DFT results

TPSS run on InSc3O6 (space group Cm, #8), Zn dopant on a Sc site (site 1 of 3), x_Zn = 16.7% finished: calculated widest gap in the density of states around E_F = 3.369 eV, calculated electronic gap between occupied and empty levels = 0.000 eV
DFT (r2SCAN) run on Y2Zn5Si (space group P2_1/m, #11), Al dopant on a Zn site (3-fold site), 1 in every 20 substituted finished: unit-cell edge length a = 4.235 Å, b lattice parameter = 8.720 Å, c-axis lattice parameter = 8.117 Å, mean dopant–neighbour distance over the 3 closest atoms = 2.511 Å, relative change in mean atomic volume = 0.215 %